Computed values

orthorhombic CaSnO₃ | PBEsol | elastic tensor component C33: 247 GPa | elastic tensor component C44: 71.7 GPa | elastic tensor component C66: 90.9 GPa
Hg₃Se₂Br₂ (No. 12), cell and ions relaxed in r2SCAN+rVV10 | r2SCANh | computed E_g^dir: 2.46 eV [expt.: band gap = 2.22 eV (direct)]